Computed values

When the reaction Ni(iPr-dad)2* → Ni(iPr-dad)* + iPr-dad* on Al/Ni-terminated NiAl(110) precovered with 7.3 CH3 per nm² (1.64 nm² cell, iPr-dad: 1,4-diisopropyl-1,4-diazabutadiene) is calculated with harmonic transition-state theory on r²SCAN+rVV10//rev-vdW-DF2 (remark: the same calculation in rev-vdW-DF2 missed its lab check on clean surfaces' barriers; may be too fast, as any rise to the separated fragments isn't counted), the log10(k1/s⁻¹), forward step, T = 200 °C is -5.5, the log10(k1/s⁻¹), forward step, T = 300 °C is -2.2, the log10(k1/s⁻¹), forward step, T = 400 °C is 0.1 and the log10(reaction probability per collision from the gas) at 300 °C, site blocking by the layer ignored is -14.2.
We ran harmonic transition-state theory on r²SCAN+rVV10//rev-vdW-DF2 on the reaction MoF6* → MoF5* + F* on Si-terminated tetragonal MoSi2(112) precovered with 3.2 N(CH3)2 per nm² (1.24 nm² cell) (remark: the same calculation in rev-vdW-DF2 missed its lab check on clean surfaces' barriers; the saddle is mainly another motion than the bond's breaking; may be too fast, as any rise to the separated fragments isn't counted) and found that its log10(k1/s⁻¹), forward step, T = 200 °C is 6.1, its log10(k1/s⁻¹), forward step, T = 300 °C is 7.2 and its log10(k1/s⁻¹), forward step, T = 400 °C is 7.9.
We ran harmonic transition-state theory on rev-vdW-DF2 on the decomposition of adsorbed SiH(CH3)3 to adsorbed SiH(CH3)2 and CH3 over the molybdenum (110) surface with 7.1 preadsorbed CH3 per square nanometer (surface cell area 1.12 nm²) (remark: this method missed its lab check on clean surfaces' barriers; the layer rearranges into a higher form than its reference, and a lower one may exist; only an estimate, as no saddle converged; may be too fast, as any rise to the separated fragments isn't counted) and found that its log10(k1/s⁻¹), forward step, T = 200 °C is -12.8, its log10(k1/s⁻¹), forward step, T = 300 °C is -8.9, its log10(k1/s⁻¹), forward step, T = 400 °C is -6.2 and its log10(reaction probability per collision from the gas) at 300 °C, site blocking by the layer ignored is -22.0.
We ran harmonic transition-state theory on RPBE//rev-vdW-DF2 on the reaction HCOOH* + F* → HCOO* + HF* on Ir(100) (remark: a lower minimum lies just before the saddle) and found that its 200 °C forward rate constant per site at unit coverages, log10(k/s⁻¹) is 9.0, its 300 °C forward rate constant per site at unit coverages, log10(k/s⁻¹) is 9.3 and its 400 °C forward rate constant per site at unit coverages, log10(k/s⁻¹) is 9.5.
We ran harmonic transition-state theory on optB88-vdW//rev-vdW-DF2 on the reaction Rh(CH2CHCHCH2)(Cp)* → Rh(cyclo[CCHCHCHCH])(CH2CHCHCH2)* + H* on Rh(111) precovered with 10.2 O per nm² (surface cell area 1.57 nm²) (remark: the same calculation in rev-vdW-DF2 missed its lab check on clean surfaces' barriers; an adsorbate's ring lies on the surface, and has nearly left its metal; only an estimate, as no saddle converged; may be too fast, as any rise to the separated fragments isn't counted) and found that its log10(k1/s⁻¹), forward step, T = 200 °C is 5.6, its log10(k1/s⁻¹), forward step, T = 300 °C is 7.0 and its log10(k1/s⁻¹), forward step, T = 400 °C is 8.0.
When the reaction Al(iPr-amd)I2* → Al(iPr-amd)I* + I* on Al/Cu-terminated θ-CuAl2(101) (iPr-amd: N,N'-diisopropylacetamidinate) is calculated with harmonic transition-state theory on r²SCAN+rVV10//rev-vdW-DF2 (remark: the same calculation in rev-vdW-DF2 missed its lab check on barriers), the log10(k1/s⁻¹), forward step, T = 200 °C is 11.6, the log10(k1/s⁻¹), forward step, T = 300 °C is 11.8, the log10(k1/s⁻¹), forward step, T = 400 °C is 11.9, the log10(k_rev/s⁻¹) at 300 °C, per site at unit coverages is 5.4 and the log₁₀ of the surface reaction probability per collision from the gas phase at 300 °C is 0.0.
When the surface step Si3H8* + I* → SiH3SiH2SiH2* + HI* on the Sc/Si-terminated (010) surface of ScSi, indexed with axes c < a < b is calculated with harmonic transition-state theory on rev-vdW-DF2 (remark: this method missed its lab check on barriers; the path's real top is probably higher; only an estimate, as no saddle converged), the 200 °C forward rate constant per site at unit coverages, log10(k/s⁻¹) is -13.4, the 300 °C forward rate constant per site at unit coverages, log10(k/s⁻¹) is -8.6 and the 400 °C forward rate constant per site at unit coverages, log10(k/s⁻¹) is -5.3.
We ran harmonic transition-state theory on RPBE//rev-vdW-DF2 on the reaction Ru(cod)(CO)3* + O* → Ru(CO)3* + cyclo[CH(O)CH2CH2CHCHCH2CH2CH]* on Ru(0001) precovered with 7.5 O per nm² (1.59 nm² cell, cod: 1,5-cyclooctadiene) (remark: a ligand is bound by another atom than usual; the barrier may be far too high, as the path may not begin at the reactant's lowest pose; the path's real top is probably higher; only an estimate, as no saddle converged; may be too fast, as any rise to the separated fragments isn't counted) and found that its 200 °C forward rate constant per site at unit coverages, log10(k/s⁻¹) is -17.5, its 300 °C forward rate constant per site at unit coverages, log10(k/s⁻¹) is -11.7 and its 400 °C forward rate constant per site at unit coverages, log10(k/s⁻¹) is -7.6.